crystal	symmetry	system	theory	remark	result
BaRh$_{2}$Sn$_{2}$	I4/mmm	-	r2SCAN	-	tin electric field gradient (V$_{zz}$) 8.63 ×10²¹ V/m²; η$_{Q}$(Sn) 0.00
Fe$_{2}$O$_{9}$Sr$_{4}$Tl	Fmm2	-	r2SCAN+U	-	magnetization M 0.00 Bohr magnetons per atom
alpha-PbO2-type stannic oxide	Pbcn	-	r2SCAN + SOC	-	SOC-induced valence-band spin splitting 0.00 meV; valence-band spin-splitting strength α$_{v}$ 0.00 eV Å; conduction-electron spin splitting 0.00 meV; conduction band spin splitting parameter α$_{c}$ 0.00 eV Å
Al$_{6}$Cu$_{2}$Pt	Immm	-	r2SCAN	-	density of states at the Fermi level with spin-orbit coupling 0.32 per eV per atom; cohesion energy calculated with SO coupling 4.30 eV/atom
Pd$_{8}$Si	I4/mmm	-	r2SCAN	-	average Bader charge of Pd -0.09 e; average Bader charge of Si 0.68 e
InNiS$_{3}$Zr	P-1	-	r2SCAN	-	spontaneous magnetization 0.093 T; spin polarisation P(E$_{F}$) -75 %
Ga$_{3}$La$_{4}$Rh	Pmm2	-	r2SCAN	-	heat of formation -0.69 eV/atom
Bi$_{3}$InSr$_{3}$	Pnma	-	r2SCAN+rVV10	-	single-crystal elastic constant C44 19.9 GPa; single-crystal elastic constant C55 21.3 GPa; single-crystal elastic constant C66 21.2 GPa
AgLiTe$_{4}$Y$_{2}$	P2/m	-	r2SCAN+rVV10 shifted to the HSE06 gap	-	static index of refraction (electronic only) 2.91; high-frequency dielectric constant ε$_{∞}$ 8.46; n at 589 nm 3.41; long-wavelength Δn 0.102; refractive-index anisotropy at 589 nm 0.251; photon energy hν at the 1 per micron onset of direct absorption 2.36 eV
InSbSc$_{2}$	I-4m2	121Sb Mössbauer spectrum	r2SCAN	-	isomeric shift of Sb referred to InSb 0.73 mm/s; Sb quadrupole coupling constant -9.77 mm/s; antimony electric field gradient (V$_{zz}$) 22.3 ×10²¹ V/m²; η$_{Q}$(Sb) 0.00
Sr3PdSn3Bi2	P-62m	-	r2SCAN+rVV10	elastically unstable	crystallographic density D$_{x}$ 7.10 g/cm^3
AlCr$_{6}$Sn	R-3	-	r2SCAN	-	free-carrier plasma frequency 1.81 eV; rms electron group velocity at E$_{F}$ 1.99 ×10⁵ m/s; λ × ρ$_{0}$ 32.2 ×10⁻¹⁶ Ω m²; ω$_{p}$,min 1.78 eV; max. plasma freq. 1.86 eV; resistivity scaling figure of merit ρλ for the best axis 30.7 ×10⁻¹⁶ Ω m²
sodium hexahydroxostannate(IV) (Na$_{2}$Sn(OH)$_{6}$)	R-3	-	r2SCAN+rVV10	-	average QTAIM atomic volume of Na 8.0 Å^3; average QTAIM atomic volume of Sn 10.0 Å^3; average QTAIM atomic volume of O 16.4 Å^3; average QTAIM atomic volume of H 2.4 Å^3
Al$_{2}$Au$_{2}$Pr	P4/nmm	-	r2SCAN	-	heat of formation -0.82 eV/atom
CdCl$_{2}$FTl	P2$_{1}$/m	-	HSE06	-	calculated direct band gap 4.77 eV; calculated energy gap including spin-orbit interaction 4.56 eV; calculated lowest direct energy gap with spin–orbit effects 4.72 eV
Mg3GeN	Pm-3m	-	r2SCAN	-	real permittivity ε′ at 633 nm -1.0; imaginary dielectric function ε$_{2}$(633 nm) 3.4